Simulation summary

Compound  Theory  Remark  Result
amorphous hafnium lanthanum oxynitride (La/(Hf+La) = 0.31, N/(N+O) = 0.33)  r²SCAN+rVV10  a learned potential made the glass  gravimetric density 8.487 g/cm3; modulus of elasticity 112 GPa; mean cation coordination number 6.00; mean bond length ⟨d⟩ 2.252 Å; formation energy per atom -3.03 eV per atom
amorphous As27Ge18Sb11Te36.1Se7.9  a learned potential  -  specific mass 5.217 g/cm3; number density 31.74 atoms/nm³; average number of nearest neighbors per atom 2.879
a-Sn$_{0.7}$Ga$_{0.15}$In$_{0.15}$O$_{x}$  r²SCAN+rVV10  a learned potential made the glass  gravimetric density 6.448 g/cm3; modulus of elasticity 123 GPa; mean cation coordination number 5.65; mean bond length ⟨d⟩ 2.058 Å; formation energy per atom -1.78 eV per atom
a-Ge$_{0.14}$Sb$_{0.2}$S$_{0.66}$  r²SCAN+rVV10  a learned potential made the glass  gravimetric density 3.322 g/cm3; modulus of elasticity 16.4 GPa; average number of nearest neighbors per atom 2.53; mean bond length ⟨d⟩ 2.354 Å; formation energy per atom -0.221 eV per atom